Simulation summary

1. trigonal In2GaAl3P6 in No. 157: MACE-MPA-0 (machine-learned potential) V/N 22.6 Å^3/atom